Calculations on orthorhombic Pt2Cu3Ga [Pmm2, No. 25] with DFT (r2SCAN) yield a colour CIELAB (L*) of 82, a colour CIELAB (a*) of -2, a colour CIELAB (b*) of 6 and a colour CIELAB (C*) of 6.
With DFT (r2SCAN), we obtain for orthorhombic ZrGaSi [Cmcm, No. 63] a colour CIELAB (L*) of 76, a colour CIELAB (a*) of -2, a colour CIELAB (b*) of -5 and a colour CIELAB (C*) of 6.
With DFT (r2SCAN), we obtain for B2 ZrPd [Pm-3m, No. 221] a colour CIELAB (L*) of 83, a colour CIELAB (a*) of 1, a colour CIELAB (b*) of 47 and a colour CIELAB (C*) of 47.
Calculations on NbPd14Au [P4/mmm] with DFT (r2SCAN) yield a colour CIELAB (L*) of 86, a colour CIELAB (a*) of -1, a colour CIELAB (b*) of 4 and a colour CIELAB (C*) of 4.
Calculations on monoclinic Ag4SF4 [C2/m, No. 12] with DFT (r2SCAN) yield a colour CIELAB (L*) of 52, a colour CIELAB (a*) of 5, a colour CIELAB (b*) of 7 and a colour CIELAB (C*) of 8.
With DFT (r2SCAN), we obtain for rhombohedral La3Y2 [R-3m, No. 166] a colour CIELAB (L*) of 84, a colour CIELAB (a*) of -1, a colour CIELAB (b*) of 1 and a colour CIELAB (C*) of 1.
With DFT (r2SCAN), we obtain for Ir4ZnAl3 [Pmmm] a colour CIELAB (L*) of 73, a colour CIELAB (a*) of 1, a colour CIELAB (b*) of 3 and a colour CIELAB (C*) of 3.
With r2SCAN+rVV10, we obtain for monoclinic BiSb [P2/m, No. 10] a colour CIELAB (L*) of 88, a colour CIELAB (a*) of -2, a colour CIELAB (b*) of -3 and a colour CIELAB (C*) of 4.
With DFT (r2SCAN), we obtain for Ti2Fe3Sn [P63/mmc] a colour CIELAB (L*) of 79, a colour CIELAB (a*) of 2, a colour CIELAB (b*) of 2 and a colour CIELAB (C*) of 2.
With r2SCAN+rVV10, we obtain for tetragonal BaPdAl [P4/nmm, No. 129] a colour CIELAB (L*) of 84, a colour CIELAB (a*) of 0.00, a colour CIELAB (b*) of 9 and a colour CIELAB (C*) of 9.
With DFT (r2SCAN), we obtain for tetragonal Pd12SiBi3 [P4/mmm, No. 123] a colour CIELAB (L*) of 85, a colour CIELAB (a*) of -1, a colour CIELAB (b*) of 2 and a colour CIELAB (C*) of 2.
Calculations on monoclinic PtAu2Ga2Sn2 [C2/m, No. 12] with DFT (r2SCAN) yield a colour CIELAB (L*) of 85, a colour CIELAB (a*) of 2, a colour CIELAB (b*) of 0.00 and a colour CIELAB (C*) of 2.
With DFT (r2SCAN), we obtain for hexagonal Ta4AuC3 [P63/mmc, No. 194] a colour CIELAB (L*) of 80, a colour CIELAB (a*) of -1, a colour CIELAB (b*) of 2 and a colour CIELAB (C*) of 2.
With DFT (r2SCAN), we obtain for tetragonal Ti2PdPtCu2Al2 [P-4m2, No. 115] a colour CIELAB (L*) of 73, a colour CIELAB (a*) of 4, a colour CIELAB (b*) of 6 and a colour CIELAB (C*) of 7.
With DFT (r2SCAN), we obtain for monoclinic Ti2Ni3Cu2 [C2/m, No. 12] a colour CIELAB (L*) of 80, a colour CIELAB (a*) of -2, a colour CIELAB (b*) of 1 and a colour CIELAB (C*) of 2.
With DFT (r2SCAN), we obtain for tetragonal Y2IrPt3Ge4 [P-4m2, No. 115] a colour CIELAB (L*) of 75, a colour CIELAB (a*) of 3, a colour CIELAB (b*) of 8 and a colour CIELAB (C*) of 8.
With DFT (r2SCAN), we obtain for orthorhombic Cr5Fe [Cmmm, No. 65] a colour CIELAB (L*) of 80, a colour CIELAB (a*) of 0.00, a colour CIELAB (b*) of 1 and a colour CIELAB (C*) of 1.
Calculations on tetragonal ThRh2Ge2 [I4/mmm, No. 139] with DFT (r2SCAN) yield a colour CIELAB (L*) of 74, a colour CIELAB (a*) of 6, a colour CIELAB (b*) of 1 and a colour CIELAB (C*) of 6.
With DFT (r2SCAN), we obtain for ScRu2Sn [P4/mmm] a colour CIELAB (L*) of 72, a colour CIELAB (a*) of 0.00, a colour CIELAB (b*) of -1 and a colour CIELAB (C*) of 1.
With DFT (r2SCAN), we obtain for rhombohedral Ba3Cu2Al7 [R-3m, No. 166] a colour CIELAB (L*) of 82, a colour CIELAB (a*) of -1, a colour CIELAB (b*) of 4 and a colour CIELAB (C*) of 4.
With DFT (r2SCAN), we obtain for Sc4Ru3Ga [R-3m] a colour CIELAB (L*) of 72, a colour CIELAB (a*) of 3, a colour CIELAB (b*) of 3 and a colour CIELAB (C*) of 4.
With r2SCAN+rVV10, we obtain for orthorhombic TlCuZrTe2S [Cmcm, No. 63] a colour CIELAB (L*) of 70, a colour CIELAB (a*) of 0.00, a colour CIELAB (b*) of 2 and a colour CIELAB (C*) of 2.
With DFT (r2SCAN), we obtain for tetragonal TiCuZn6 [P4/mmm, No. 123] a colour CIELAB (L*) of 82, a colour CIELAB (a*) of -3, a colour CIELAB (b*) of 4 and a colour CIELAB (C*) of 5.
With DFT (r2SCAN), we obtain for orthorhombic La2Pd4In3 [Cmce, No. 64] a colour CIELAB (L*) of 77, a colour CIELAB (a*) of 2, a colour CIELAB (b*) of 4 and a colour CIELAB (C*) of 5.
With DFT (r2SCAN), we obtain for CaGaN [P4/nmm] a colour CIELAB (L*) of 64, a colour CIELAB (a*) of 12, a colour CIELAB (b*) of 13 and a colour CIELAB (C*) of 18.
With DFT (r2SCAN), we obtain for trigonal Mg7Pd2Zn [P3m1, No. 156] a colour CIELAB (L*) of 91, a colour CIELAB (a*) of -4, a colour CIELAB (b*) of 5 and a colour CIELAB (C*) of 6.
Calculations on LiLa2Pt4Si3 [P-4m2] with DFT (r2SCAN) yield a colour CIELAB (L*) of 74, a colour CIELAB (a*) of 1, a colour CIELAB (b*) of 8 and a colour CIELAB (C*) of 9.
With DFT (r2SCAN), we obtain for rhombohedral La2Pd15Au2 [R-3m, No. 166] a colour CIELAB (L*) of 79, a colour CIELAB (a*) of 0.00, a colour CIELAB (b*) of 1 and a colour CIELAB (C*) of 1.
With DFT (r2SCAN), we obtain for Au2CuAl [C2/m] a colour CIELAB (L*) of 81, a colour CIELAB (a*) of 4, a colour CIELAB (b*) of 4 and a colour CIELAB (C*) of 5.
With DFT (r2SCAN), we obtain for tetragonal SrRu2AsP [I4mm, No. 107] a colour CIELAB (L*) of 70, a colour CIELAB (a*) of 0.00, a colour CIELAB (b*) of -2 and a colour CIELAB (C*) of 3.
Calculations on IrPtSi2 [Pmc21] with DFT (r2SCAN) yield a colour CIELAB (L*) of 70, a colour CIELAB (a*) of 0.00, a colour CIELAB (b*) of -3 and a colour CIELAB (C*) of 3.
With r2SCAN+rVV10, we obtain for orthorhombic BaRuSb2 [Cmcm, No. 63] a colour CIELAB (L*) of 71, a colour CIELAB (a*) of -3, a colour CIELAB (b*) of 3 and a colour CIELAB (C*) of 4.